| compound | space group | system | functional | remark | result |
|---|---|---|---|---|---|
| aluminum antimonide (AlSb) | #216 | Al recoil, single 14.3 eV recoil event, 4 Sb nearest neighbours, 144-atom supercell at 0 K, initial velocity ~3° from [100] and 53° from the vector to one of those neighbours, aimed to miss the Sb atom 4.7 Å ahead by 2.0 Å | r2SCAN molecular dynamics | - | PKA kinetic energy at t = 36.54 fs 8.65 eV; PKA kinetic energy at t = 53.52 fs 2.96 eV; PKA kinetic energy at t = 83.16 fs 0.61 eV; PKA kinetic energy at t = 119.83 fs 0.20 eV; PKA kinetic energy at t = 183.13 fs 0.11 eV; PKA kinetic energy at t = 270.79 fs 0.62 eV |
| the gas-phase oxidative addition Pt(PF3)3 + HI → PtHI(PF3)3 | - | - | transition-state theory with Eckart tunneling on PW6B95-D3(BJ)//ωB97X-D3(BJ) | the same calculation in ωB97M-V missed its lab check on rates; a lower saddle may exist; part of the path wasn't followed, so the barrier may be higher; overstated, as the saddle lies below the reactants; may be far slower at low pressure | decadic logarithm of the reaction rate constant in cm³ per molecule per second at 100 °C in the high-pressure limit -11.7; decadic logarithm of the reaction rate constant in cm³ per molecule per second at 200 °C in the high-pressure limit -12.0; decadic logarithm of the reaction rate constant in cm³ per molecule per second at 300 °C in the high-pressure limit -12.2; decadic logarithm of the reaction rate constant in cm³ per molecule per second at 400 °C in the high-pressure limit -12.3 |
| Ca/Hf co-doped SrTiO$_{3}$ perovskite (2 Ca replacing Sr and 2 Hf replacing Ti per 8 f.u.) | - | 1 SQS cell, stress = 0 | LDA | not checked against measurements; the perovskite cell's tilts and polarity may come from its cation order | relative energy ΔE referenced to 0.75 perovskite SrTiO$_{3}$ and 0.25 perovskite CaHfO$_{3}$ 111.2 meV per formula unit |
| amorphous Ga-Zn mixed oxide with a molar Ga-to-Zn ratio of 1:1 | - | O atom (bonded to 2 Ga and 2 Zn; 2.79 Å from the defect) at an O vacancy holding two H (charge 0; as two H on metals; the missing O was bonded to 2 Ga and 1 Zn; nearest metals Ga at 1.8 Å, Ga at 2.1 Å, Zn at 2.1 Å, Ga at 3.5 Å and Zn at 3.7 Å) | LAK on r2SCAN geometries | such values missed their lab check; a learned potential made the glass | electric quadrupole coupling constant C_Q of the O-17 nucleus -4.20 MHz |
| platinum dialuminide (PtAl$_{2}$) | #225 | freestanding 2.92 nm thick membrane with (110) surface orientation, made, thickness of 14 atomic planes | r2SCAN | this method missed its lab check on elements' work functions | workfunction ϕ 4.59 eV |
| thermal ALD of Cu on Cu(111) from Cu(P(CH3)3)Cp, then O2, then H2 | - | doses: 10 Pa for 2 s then 100 Pa for 10 s then 100 Pa for 10 s, with 5 s purges | a mean-field microkinetic model on optB88-vdW//rev-vdW-DF2 (worse than guessing on published processes) | this model missed its lab check; the precursor already loosens a ligand as it lands; the model has no sink for the precursor's carbon, so any that stays limits growth; saturation is unsure, as dense layers rebuild the surface; no growth of Cu, with solid C favoured; that may be false, as this functional puts deposition too far uphill | net growth per cycle (GPC) of Cu at 100 °C 0.024 atoms/nm² |
| otherwise H-covered Si(110) | - | band of the bend of SiH bonded to three Si (the lower in wavenumber of 2 such; 2 modes per cell) at the reacting site after the step Ge2H6(g) → GeH3* + GeH3* (at two bonded surface atoms (bare Si and bare Ge)), 1.3 nm² cell | PBEsol | not checked against measurements; the product may have lower forms | integrated IR absorption intensity per cell, polarised along the surface normal 0.8 km/mol |
| amorphous mixed oxide of indium, gallium and zinc in the atomic proportions 1:4:1 | - | O atom (bonded to 1 In, 2 Ga and 1 Zn; 2.57 Å from the defect) at an O vacancy holding one H (charge -1; as H on metal; the missing O was bonded to 3 Ga and 1 Zn; nearest metals Ga at 1.5 Å, Ga at 1.8 Å, Zn at 2.2 Å, Ga at 2.4 Å and Zn at 3.4 Å) | r2SCAN | not checked against measurements; a learned potential made the glass; it may ionize in a larger cell; metals trap two of the electrons, and in HSE06 such forms are almost never as stable as charge +1; without the cell's charged background, about 0.2 eV higher per unit of positive charge; with the core hole its sign may differ | initial-state chemical shift of the O 1s binding energy from its mean in the defect-free film -0.14 eV; initial-state O 1s core-level binding energy shift relative to the same atom in the defect-free structure -0.25 eV |
| ZrO$_{2}$ in the polar orthorhombic phase (space group Pca2_1, No. 29) with uncompensated V_O on 1.56% of O sites | - | (111) film at -2% biaxial strain, Zr32O63 cell, lowest unconstrained path found for polarization reversal in 32 formula units | r2SCAN+rVV10 | - | saddle-point volume per cation site 33.23 Å3; computed bandgap (at the transition state) 1.92 eV |
| Ru$_{2}$Al$_{3}$ intermetallic | #139 | free-standing [110] NW (diameter 0.63 nm), modeled as a periodic Al$_{6}$Ru$_{4}$ cell of 10 atoms | RPBE on rescaled r2SCAN geometries | this method missed its lab check on elements' work functions | workfunction ϕ 4.25 eV |
| a-Si$_{3}$N$_{4}$ with mixed NH$_{2}$/NH termination (restructured, HF uptake of 5.2 molecules nm⁻²) | - | removal of one surface atom as NH3(g), 1.16 nm² surface cell | rev-vdW-DF2//r2SCAN+rVV10 | not checked against measurements; a rebuilt layer, which a real surface needn't reach; an upper bound; one patch of a glass that a learned potential made; the starting surface has a lower form | minimum removal energy over the sites sampled, any ligands coming from the surface 0.53 eV |
| O vacancy with added Cl near the Si$_{4}$O$_{5}$N$_{2}$/Si(001) interface | - | at a depth of 0.3 Å in amorphous Si$_{4}$O$_{5}$N$_{2}$ from interface 1 | HSE06 | one site in one model | total spin magnetisation in charge state +1 0.00 Bohr magnetons; shortest bond distance from the Cl atom, to a neighbouring Si, charge state +1 2.109 angstrom; IAO atomic charge of Cl for the defect in charge state +1 -0.12 e |
| adsorbed Co(CO)$_{4}$ on CoSi(100) (mixed Co/Si termination, CO precoverage 3.4 nm⁻²) | - | surface cell area 1.17 nm² | rev-vdW-DF2 | it may split as it lands | net atoms-in-molecules (AIM) charge of the adsorbate -1.01 e; change in work function due to adsorption 0.13 eV; highest unscaled harmonic adsorbate frequency ω$_{max}$ 2057 cm-1 |
| zinc selenide (ZnSe) | #216 | missing zinc atom at the selenium-terminated core of the 30° Shockley partial, Burgers vector 1/6⟨112⟩ on the (111) glide plane, line ∥ ⟨110⟩, lowest core energy found, defect spacing 16.0 Å along the line | r2SCAN | this method missed its lab check in Si; the core shifts or is rebuilt, so it depends on the defects' spacing | dislocation binding energy with the Fermi level at the middle of the band gap, positive if attractive, defect charge -2 in the bulk and 0 at the dislocation core 0.48 eV; segregation energy to the dislocation for charge state 0, sign chosen so that positive means attraction 1.73 eV; segregation energy to the dislocation for charge state -1, sign chosen so that positive means attraction 0.23 eV; segregation energy to the dislocation for charge state -2, sign chosen so that positive means attraction -0.36 eV |
| unpassivated (110) face of rutile-structured TiO$_{2}$ | - | ordered monolayer of the phosphonic acid C12H24F3O3P (R-PO(OH)2 → RPO3H* + H*, R = 12,12,12-trifluorododecyl, H* on a surface anion), surface density 3.49 molecules per nm², 2 in each cell | BEEF-vdW on rev-vdW-DF2 geometries | not checked against measurements; sensitive to the slab's thickness; protons moved, so the layer isn't quite the equation's product | energy change per molecule on reaction of the gas with the uncoated surface (negative if energy is released) -2.56 eV |
| IrSi | Pnma | Fe migration by the interstitial mechanism, axes b < a < c | PBEsol on r2SCAN geometries | not checked against measurements | migration energy along [010] 2.20 eV; E$_{m}$ in the (100) plane 2.41 eV; migration energy for three-dimensional diffusion 2.45 eV; solution energy at the highest saddle point, relative to bulk Fe 3.39 eV |